First-principles data

Formula, Symmetry, Method, Electric field gradient (EFG) Vzz at arsenic nuclei [×10²¹ V/m²], EFG asymmetry (As), Magnitude of CQ(As) [MHz], Position of the highest-frequency peak in the arsenic NQR spectrum [MHz], Electric field gradient (EFG) Vzz at chlorine nuclei [×10²¹ V/m²], EFG asymmetry (Cl)
KTl2AsCl6, R-3, r2SCAN+rVV10, -0.197, 0.00, 1.48, 0.740, 12.0, 0.15